Simulation summary

a shorted capacitor of polar (Pca21) Hf0.5Zr0.5O2 (001) between W(110) electrodes, 8 cation planes thick, ordered alloy, bcc W strained to fit the film, abrupt single-domain model, polarization counted from cubic fluorite, with Nb in place of all the outermost cations and 1/2 O added for each outermost cation at its top interface, polarized toward the top interface, at the interface that the polarization points toward; r2SCAN+rVV10 (remark: not checked against measurements); distance along the interface normal from the film's last cations to the 1st electrode layer: 2.56 Å; out-of-plane buckling of the electrode's atomic layer adjacent to the film: 0.40 Å; σ_Bader (electrode half next to the interface): 3.34 e/nm²; Bader atomic charge averaged over the film's outermost O atoms: -1.19 e; z(outermost O) − z(outermost cations) in the film (z pointing outward): 1.05 Å
short-circuited capacitor of tetragonal P4mm PbTiO3(001) with TiN(001) electrodes, 17 cation planes thick, ending in PbO, rock-salt TiN strained to fit the film, abrupt single-domain model, at the interface that the polarization points toward; r2SCAN+rVV10 (remark: not checked against measurements; the electrode is strained by up to 8.1%); distance along the interface normal from the film's last cations to the 1st electrode layer: 2.82 Å; out-of-plane buckling of the electrode's atomic layer adjacent to the film: 0.32 Å; σ_Bader (electrode half next to the interface): -0.38 e/nm²; Bader atomic charge averaged over the film's outermost O atoms: -1.19 e; z(outermost O) − z(outermost cations) in the film (z pointing outward): -0.29 Å
a shorted capacitor of wurtzite ZnO (0001) between Rh(111) electrodes, 8 cation planes thick, fcc Rh strained to fit the film, abrupt single-domain model, at the interface that the polarization points away from; r2SCAN+rVV10 (remark: not checked against measurements); distance along the interface normal from the film's last cations to the 1st electrode layer: 2.68 Å; out-of-plane buckling of the electrode's atomic layer adjacent to the film: 0.13 Å; σ_Bader (electrode half next to the interface): 2.50 e/nm²; Bader atomic charge averaged over the film's outermost O atoms: -1.17 e; z(outermost O) − z(outermost cations) in the film (z pointing outward): 0.62 Å
capacitor at V = 0 (film: wurtzite Al0.67Sc0.33N (0001), both electrodes: TiN (111) with Ti termination), 8 cation planes thick, ordered alloy with zigzag chains of the rarer cation, at +2% biaxial strain, rock-salt TiN strained to fit the film, abrupt single-domain model, at the interface that the polarization points away from; r2SCAN+rVV10 (remark: not checked against measurements); distance along the interface normal from the film's last cations to the 1st electrode layer: 2.42 Å; out-of-plane buckling of the electrode's atomic layer adjacent to the film: 0.10 Å; σ_Bader (electrode half next to the interface): 5.59 e/nm²; Bader atomic charge averaged over the film's outermost N atoms: -2.18 e; z(outermost N) − z(outermost cations) in the film (z pointing outward): 0.82 Å
tetragonal PbTiO3(001) film (space group P4mm) between two short-circuited SrO-terminated SrRuO3(001) electrodes, 25 cation planes thick, ending in TiO2, cubic perovskite SrRuO3 strained to fit the film, abrupt single-domain model, at the interface that the polarization points away from; r2SCAN+rVV10 (remark: not checked against measurements); distance along the interface normal from the film's last cations to the 1st electrode layer: 2.07 Å; out-of-plane buckling of the electrode's atomic layer adjacent to the film: 0.25 Å; σ_Bader (electrode half next to the interface): 2.53 e/nm²; Bader atomic charge averaged over the film's outermost O atoms: -1.29 e; z(outermost O) − z(outermost cations) in the film (z pointing outward): 0.24 Å
capacitor at V = 0 (film: wurtzite ZnO (0001), both electrodes: NbN (111) with N termination), 8 cation planes thick, rock-salt NbN strained to fit the film, abrupt single-domain model, at the interface that the polarization points away from; r2SCAN+rVV10 (remark: not checked against measurements; an electrode reconstructed); distance along the interface normal from the film's last cations to the 1st electrode layer: 2.60 Å; out-of-plane buckling of the electrode's atomic layer adjacent to the film: 0.00 Å; σ_Bader (electrode half next to the interface): 2.16 e/nm²; Bader atomic charge averaged over the film's outermost O atoms: -1.26 e; z(outermost O) − z(outermost cations) in the film (z pointing outward): 0.65 Å
short-circuited Mo(110)/wurtzite AlN(0001)/Mo(110) capacitor, 6 cation planes thick, bcc Mo strained to fit the film, abrupt single-domain model, at the interface that the polarization points away from; r2SCAN+rVV10 (remark: not checked against measurements); distance along the interface normal from the film's last cations to the 1st electrode layer: 2.62 Å; out-of-plane buckling of the electrode's atomic layer adjacent to the film: 0.03 Å; σ_Bader (electrode half next to the interface): 4.26 e/nm²; Bader atomic charge averaged over the film's outermost N atoms: -2.16 e; z(outermost N) − z(outermost cations) in the film (z pointing outward): 0.73 Å
WZ AlN(0001) between (0001)-oriented zirconium plates with no voltage across them, 8 cation planes thick, hcp Zr strained to fit the film, single domain, at the interface that the polarization points toward; r2SCAN+rVV10 (remark: not checked against measurements; an electrode reconstructed; an interface reacted); distance along the interface normal from the film's last cations to the 1st electrode layer: 2.46 Å; out-of-plane buckling of the electrode's atomic layer adjacent to the film: 0.00 Å; σ_Bader (electrode half next to the interface): 3.33 e/nm²; Bader atomic charge averaged over the film's outermost N atoms: -2.42 e; z(outermost N) − z(outermost cations) in the film (z pointing outward): -0.62 Å
shorted PbTiO3-based FeCAP (P4mm phase, (001) orientation) with Pt(001) electrodes, 17 cation planes thick, ending in TiO2, at -2% biaxial strain, fcc Pt strained to fit the film, abrupt single-domain model, at the interface that the polarization points toward; r2SCAN+rVV10 (remark: not checked against measurements); distance along the interface normal from the film's last cations to the 1st electrode layer: 2.16 Å; out-of-plane buckling of the electrode's atomic layer adjacent to the film: 0.00 Å; σ_Bader (electrode half next to the interface): -2.86 e/nm²; Bader atomic charge averaged over the film's outermost O atoms: -1.20 e; z(outermost O) − z(outermost cations) in the film (z pointing outward): -0.56 Å
a shorted capacitor of tetragonal (P4mm) BaTiO3 (001) between Pd(001) electrodes, 16 cation planes thick, ending in TiO2 below and BaO above, fcc Pd strained to fit the film, abrupt single-domain model, polarized toward the top interface, reached by spontaneous reversal from the opposite polarity, at the interface that the polarization points away from; r2SCAN+rVV10 (remark: not checked against measurements); distance along the interface normal from the film's last cations to the 1st electrode layer: 2.22 Å; out-of-plane buckling of the electrode's atomic layer adjacent to the film: 0.00 Å; σ_Bader (electrode half next to the interface): 0.81 e/nm²; Bader atomic charge averaged over the film's outermost O atoms: -1.17 e; z(outermost O) − z(outermost cations) in the film (z pointing outward): 0.11 Å
short-circuited Pd(111)/wurtzite AlN(0001)/Pd(111) capacitor, 8 cation planes thick, fcc Pd strained to fit the film, abrupt single-domain model, at the interface that the polarization points away from; r2SCAN+rVV10 (remark: not checked against measurements); distance along the interface normal from the film's last cations to the 1st electrode layer: 2.58 Å; out-of-plane buckling of the electrode's atomic layer adjacent to the film: 0.26 Å; σ_Bader (electrode half next to the interface): 1.60 e/nm²; Bader atomic charge averaged over the film's outermost N atoms: -1.98 e; z(outermost N) − z(outermost cations) in the film (z pointing outward): 0.52 Å
polar orthorhombic ZrO2(001) thin film (space group Pca2_1) with nickel-terminated NiSi2(001) top and bottom electrodes shorted together, 8 cation planes thick, fluorite-type NiSi2 strained to fit the film, abrupt single-domain model, polarization counted from cubic fluorite, at the interface that the polarization points toward; r2SCAN+rVV10 (remark: not checked against measurements; the electrode is strained by up to 5.8%); distance along the interface normal from the film's last cations to the 1st electrode layer: 1.81 Å; out-of-plane buckling of the electrode's atomic layer adjacent to the film: 0.00 Å; σ_Bader (electrode half next to the interface): -1.75 e/nm²; Bader atomic charge averaged over the film's outermost O atoms: -1.28 e; z(outermost O) − z(outermost cations) in the film (z pointing outward): 0.02 Å
tetragonal BaTiO3(001) film (space group P4mm) between two short-circuited RuO2-terminated SrRuO3(001) electrodes, 25 cation planes thick, ending in BaO, cubic perovskite SrRuO3 strained to fit the film, abrupt single-domain model, at the interface that the polarization points toward; r2SCAN+rVV10 (remark: not checked against measurements); distance along the interface normal from the film's last cations to the 1st electrode layer: 1.96 Å; out-of-plane buckling of the electrode's atomic layer adjacent to the film: 0.02 Å; σ_Bader (electrode half next to the interface): -1.91 e/nm²; Bader atomic charge averaged over the film's outermost O atoms: -1.19 e; z(outermost O) − z(outermost cations) in the film (z pointing outward): -0.12 Å
ferroelectric Pca2_1 Hf0.5Zr0.5O2(111) film sandwiched between Ru(0001) electrodes under short-circuit conditions, 6 cation planes thick, ordered alloy, hcp Ru strained to fit the film, abrupt single-domain model, polarization counted from cubic fluorite, with 1/2 H added for each outermost cation at its top interface, polarized toward the top interface, at the interface that the polarization points toward; r2SCAN+rVV10 (remark: not checked against measurements); distance along the interface normal from the film's last cations to the 1st electrode layer: 2.91 Å; out-of-plane buckling of the electrode's atomic layer adjacent to the film: 0.13 Å; σ_Bader (electrode half next to the interface): 0.66 e/nm²; Bader atomic charge averaged over the film's outermost H atoms: -0.40 e; Bader atomic charge averaged over the film's outermost O atoms: -1.27 e; z(outermost H) − z(outermost cations) in the film (z pointing outward): 1.35 Å
short-circuited Al(111)/wurtzite Al0.67Sc0.33N(0001)/Al(111) capacitor, 8 cation planes thick, ordered alloy with zigzag chains of the rarer cation, fcc Al strained to fit the film, abrupt single-domain model, with 1 N removed and 1 O added for each outermost cation at its top interface, polarized away from the top interface, at the interface that the polarization points toward; r2SCAN+rVV10 (remark: not checked against measurements); distance along the interface normal from the film's last cations to the 1st electrode layer: 2.68 Å; out-of-plane buckling of the electrode's atomic layer adjacent to the film: 0.06 Å; σ_Bader (electrode half next to the interface): -3.14 e/nm²; Bader atomic charge averaged over the film's outermost N atoms: -2.24 e; z(outermost N) − z(outermost cations) in the film (z pointing outward): -0.52 Å
a shorted capacitor of polar (Pca21) Hf0.5Zr0.5O2 (001) between Mo(110) electrodes, 8 cation planes thick, ordered alloy, bcc Mo strained to fit the film, single domain, polarization counted from cubic fluorite, with Si in place of all the outermost cations at its top interface, polarized toward the top interface, at the interface that the polarization points away from; r2SCAN+rVV10 (remark: not checked against measurements; an interface reacted); distance along the interface normal from the film's last cations to the 1st electrode layer: 2.77 Å; out-of-plane buckling of the electrode's atomic layer adjacent to the film: 0.29 Å; σ_Bader (electrode half next to the interface): 2.96 e/nm²; Bader atomic charge averaged over the film's outermost O atoms: -1.25 e; z(outermost O) − z(outermost cations) in the film (z pointing outward): 1.46 Å